DFT (r2SCAN) run on HfTi2VSi4 (space group Pmmm) finished: formation energy per atom = -0.42 eV per atom
DFT (PBEsol) run on CsErSe4 (space group P4/nbm), +1.6% uniaxial strain along [001], other dimensions held (remark: not the ground state) finished: net magnetic moment μ = 0.45 μB/atom